Within HSE, V_C near SiO2/4H-SiC on the polar (0001) and (000-1) faces (5.8 Å into 4H-SiC from interface 2 (C face, (000-1), 4H-SiC/SiO2), site bonded to 4 Si) (remark: one site in one model) is found to have a total spin magnetization in charge state +2 of 0.00 μ_B and a shortest Si–Si internuclear distance across the vacancy with defect charge q = +2 of 3.24 angstrom.
a regular Si-Si bond with added H and Cl near the interface of SiO2 on Si(001) (model 2) (1.9 Å into the Si from interface 1) was studied in HSE (remark: one site in one model), where its total spin magnetization in charge state +2 equals 0.00 μ_B.
an O vacancy with added 2 H near the interface of amorphous SiO2 on amorphous InGaZnO4 (1.6 Å into the amorphous SiO2 from interface 1) was studied in HSE (remark: one site in one model; the passivant doesn't stay bonded at the defect; its depth differs with its charge), where its total spin magnetization in charge state +4 equals 0.00 μ_B.
oxygen vacancy near the a-Al2O3/a-InGa3Zn2O8 interface (at a depth of 4.2 Å in amorphous Al2O3 from interface 1, 4-fold coordinated by Al) was studied in HSE (remark: one site in one model), where its total spin magnetization in charge state +1 equals 1 μ_B, its shortest Al–Al internuclear distance across the vacancy with defect charge q = +1 equals 3.04 angstrom and its Hirshfeld spin moment of the Al atom carrying the most spin, charge state +1 equals 0.35 μ_B.